* β-Si3N4, B_Si–V_N complex, charge -1, spin 1/2, on the N site with 3 Si at a mean 1.73 Å, about Cs symmetry, nucleus: N with 3 Si at 1.70 to 1.83 Å, 1.83 Å from the atom with the most spin: HSE06 (remark: this charge is never the stable one) ¹⁴N Fermi contact hyperfine constant 57.7 MHz, dipolar hyperfine coupling T of ¹⁴N (A∥ = A_iso + 2T) 3.25 MHz, e²Qq/h (¹⁴N) -2.32 MHz, asymmetry parameter η 0.05, Voronoi atomic spin population ρ 0.088 electrons, site-projected net spin of s character (PAW sphere) 0.018 electrons
* wurtzite GaN [P63mc], interstitial Ni, charge +1, spin 1/2, about Cs symmetry, nucleus: N with 4 Ga at 1.94 to 2.07 Å and 1 Ni at 1.98 Å, 1.98 Å from the atom with the most spin, mean of 2 alike: HSE06 ¹⁴N Fermi contact hyperfine constant 6.45 MHz, dipolar hyperfine coupling T of ¹⁴N (A∥ = A_iso + 2T) 1.92 MHz, e²Qq/h (¹⁴N) 0.83 MHz, asymmetry parameter η 0.13, Voronoi atomic spin population ρ 0.024 electrons, site-projected net spin of s character (PAW sphere) 0.002 electrons